Calculated properties

reaction Ru(Cp)* → Ru(cyclo[CCHCHCHCH])* + H* on Ru(0001) precovered with 3.9 N per nm², A = 1.02 nm² by harmonic transition-state theory on optB88-vdW//rev-vdW-DF2 (remark: the same calculation in rev-vdW-DF2 missed its lab check on clean surfaces' barriers; the layer rearranges into a higher form than its reference, and a lower one may exist; the search may have missed a lower arrangement of the layer) => log10 of the forward rate coefficient in s⁻¹ at 200 °C 0.3, log10 of the forward rate coefficient in s⁻¹ at 300 °C 2.4, log10 of the forward rate coefficient in s⁻¹ at 400 °C 3.9, log10 kb (s⁻¹ per site, unit coverages) at 300 °C 9.3